Calculated properties

Calculations on zircon-type YAsO4 [I41/amd] (on the r2SCAN structure) with evGW0 yield a calculated band gap Eg of 7.6 eV.